At the DFT (r2SCAN) level, Sc2SbSe in R-3m shows an elastic constant C13 of 55.30 GPa, an elastic constant C33 of 124.2 GPa, an elastic constant C44 of 62.81 GPa, a Poisson's ratio (Hill average) of 0.243, a longitudinal speed of sound in a polycrystal of 5.135 km/s and a transverse speed of sound in a polycrystal of 2.992 km/s.
At the DFT-PBEsol level, Rb2AuF in #166 shows an elastic constant C13 of 15.14 GPa, an elastic constant C33 of 34.88 GPa, an elastic constant C44 of 13.69 GPa, a Poisson's ratio (Hill average) of 0.313, a longitudinal speed of sound in a polycrystal of 2.277 km/s and a transverse speed of sound in a polycrystal of 1.188 km/s.
According to hybrid DFT (HSE06), TiRh2Cu in #123 has an elastic constant C13 of 188.7 GPa, an elastic constant C33 of 287.8 GPa, an elastic constant C44 of 120.9 GPa, a Poisson's ratio (Hill average) of 0.314, a longitudinal speed of sound in a polycrystal of 5.906 km/s and a transverse speed of sound in a polycrystal of 3.078 km/s.
According to DFT (LDA), Al3PAs2 in P3m1 has an elastic constant C13 of 42.89 GPa, an elastic constant C33 of 155.6 GPa, an elastic constant C44 of 37.93 GPa, a Poisson's ratio (Hill average) of 0.273, a Vickers hardness (empirical estimate) of 6.508 GPa and a longitudinal speed of sound in a polycrystal of 6.411 km/s.
According to DFT (LDA), ScAgS2 in #164 has an elastic constant C13 of 68.03 GPa, an elastic constant C33 of 163.3 GPa, an elastic constant C44 of 16.07 GPa, a Poisson's ratio (Hill average) of 0.364, a longitudinal speed of sound in a polycrystal of 5.125 km/s and a transverse speed of sound in a polycrystal of 2.368 km/s.
According to DFT-PBEsol, Be4CdZn3Te8 in P3m1 has an elastic constant C13 of 27.50 GPa, an elastic constant C33 of 118.7 GPa, an elastic constant C44 of 22.63 GPa, a Poisson's ratio (Hill average) of 0.277, a longitudinal speed of sound in a polycrystal of 4.013 km/s and a transverse speed of sound in a polycrystal of 2.229 km/s.
At the DFT-PBEsol level, NaInTiF6 in #149 shows an elastic constant C13 of 15.64 GPa, an elastic constant C33 of 22.82 GPa, an elastic constant C44 of 8.65 GPa, a Poisson's ratio (Hill average) of 0.350, a longitudinal speed of sound in a polycrystal of 3.214 km/s and a transverse speed of sound in a polycrystal of 1.544 km/s.
According to DFT (LDA), SrAgO2 in #123 has an elastic constant C13 of 33.51 GPa, an elastic constant C33 of 154.8 GPa, an elastic constant C44 of 34.63 GPa, a Poisson's ratio (Hill average) of 0.276, a longitudinal speed of sound in a polycrystal of 5.521 km/s and a transverse speed of sound in a polycrystal of 3.069 km/s.
At the DFT (r2SCAN) level, CaVNiAs2 in #119 shows an elastic constant C13 of 52.41 GPa, an elastic constant C33 of 73.62 GPa, an elastic constant C44 of 12.53 GPa, a largest spin moment on one atom of 1.522 μB, a Poisson's ratio (Hill average) of 0.346 and a longitudinal speed of sound in a polycrystal of 4.364 km/s.
At the DFT-PBEsol level, CrCo4 in #87 (remark: doubtful) shows an elastic constant C13 of 175.4 GPa, an elastic constant C33 of 345.1 GPa, an elastic constant C44 of 192.9 GPa, a largest spin moment on one atom of 1.067 μB, a Poisson's ratio (Hill average) of 0.252 and a longitudinal speed of sound in a polycrystal of 6.595 km/s.
According to DFT-PBEsol, Cd2HgZnS4 in #160 has an elastic constant C13 of 45.96 GPa, an elastic constant C33 of 109.0 GPa, an elastic constant C44 of 16.84 GPa, a Poisson's ratio (Hill average) of 0.363, a longitudinal speed of sound in a polycrystal of 4.038 km/s and a transverse speed of sound in a polycrystal of 1.873 km/s.
According to DFT-PBEsol, EuTi2Ir2 in #139 has an elastic constant C13 of 115.4 GPa, an elastic constant C33 of 207.7 GPa, an elastic constant C44 of 32.09 GPa, a largest spin moment on one atom of 6.733 μB, a Poisson's ratio (Hill average) of 0.397 and a longitudinal speed of sound in a polycrystal of 4.075 km/s.
According to DFT-PBEsol, RbTaO3 in R-3 has an elastic constant C13 of 30.28 GPa, an elastic constant C33 of 75.32 GPa, an elastic constant C44 of 23.12 GPa, a Poisson's ratio (Hill average) of 0.303, a longitudinal speed of sound in a polycrystal of 4.291 km/s and a transverse speed of sound in a polycrystal of 2.282 km/s.
At the HISS level, Cs2AgRhH6 in P-3m1 shows an elastic constant C13 of 0.11 GPa, an elastic constant C33 of 107.3 GPa, an elastic constant C44 of 2.59 GPa and a Poisson's ratio (Hill average) of 0.300.
At the DFT-PBEsol level, CdZn2Te3 in P31m shows an elastic constant C13 of 27.90 GPa, an elastic constant C33 of 89.33 GPa, an elastic constant C44 of 16.18 GPa, a Poisson's ratio (Hill average) of 0.317, a longitudinal speed of sound in a polycrystal of 3.531 km/s and a transverse speed of sound in a polycrystal of 1.830 km/s.
At the DFT-PBEsol level, Fe5Ni3 in R32 shows an elastic constant C13 of 176.9 GPa, an elastic constant C33 of 239.3 GPa, an elastic constant C44 of 89.14 GPa, a largest spin moment on one atom of 2.595 μB, a Poisson's ratio (Hill average) of 0.362 and a longitudinal speed of sound in a polycrystal of 5.745 km/s.
At the DFT-PBEsol level, Co2NiAl2 in #160 shows an elastic constant C13 of 91.77 GPa, an elastic constant C33 of 345.1 GPa, an elastic constant C44 of 77.93 GPa, a largest spin moment on one atom of 0.954 μB, a Poisson's ratio (Hill average) of 0.312 and a longitudinal speed of sound in a polycrystal of 6.532 km/s.
At the hybrid DFT (HSE06) level, BaLiCu2 in #160 shows an elastic constant C13 of 12.57 GPa, an elastic constant C33 of 39.92 GPa, an elastic constant C44 of 7.08 GPa, a Poisson's ratio (Hill average) of 0.323, a longitudinal speed of sound in a polycrystal of 3.019 km/s and a transverse speed of sound in a polycrystal of 1.544 km/s.
According to DFT-PBEsol, Cu2HgO4 in #141 has an elastic constant C13 of 37.64 GPa, an elastic constant C33 of 58.91 GPa, an elastic constant C44 of 15.06 GPa, a Poisson's ratio (Hill average) of 0.380, a longitudinal speed of sound in a polycrystal of 3.292 km/s and a transverse speed of sound in a polycrystal of 1.450 km/s.
At the DFT-PBEsol level, Cs2AlF5 (cesium pentafluoroaluminate) in #123 shows an elastic constant C13 of 19.23 GPa, an elastic constant C33 of 81.64 GPa, an elastic constant C44 of 17.48 GPa, a Poisson's ratio (Hill average) of 0.260, a longitudinal speed of sound in a polycrystal of 3.570 km/s and a transverse speed of sound in a polycrystal of 2.034 km/s.
According to DFT-PBEsol, NbRhIr2 in #123 has an elastic constant C13 of 231.8 GPa, an elastic constant C33 of 519.6 GPa, an elastic constant C44 of 246.9 GPa, a Poisson's ratio (Hill average) of 0.243, a longitudinal speed of sound in a polycrystal of 5.996 km/s and a transverse speed of sound in a polycrystal of 3.494 km/s.
According to BLYP+D3(BJ), Ba2MgS2Br2 in I4/mmm has an elastic constant C13 of 20.37 GPa, an elastic constant C33 of 73.21 GPa, an elastic constant C44 of 9.23 GPa, a Poisson's ratio (Hill average) of 0.303, a longitudinal speed of sound in a polycrystal of 3.936 km/s and a transverse speed of sound in a polycrystal of 2.093 km/s.
According to DFT-PBEsol, GdZn2Al2 in I4/mmm has an elastic constant C13 of 65.50 GPa, an elastic constant C33 of 135.9 GPa, an elastic constant C44 of 68.16 GPa, a largest spin moment on one atom of 7.041 μB, a Poisson's ratio (Hill average) of 0.238 and a longitudinal speed of sound in a polycrystal of 5.037 km/s.
According to DFT-PBEsol, Sc2IrAg in P4/mmm has an elastic constant C13 of 103.7 GPa, an elastic constant C33 of 192.1 GPa, an elastic constant C44 of 62.72 GPa, a Poisson's ratio (Hill average) of 0.334, a longitudinal speed of sound in a polycrystal of 4.668 km/s and a transverse speed of sound in a polycrystal of 2.328 km/s.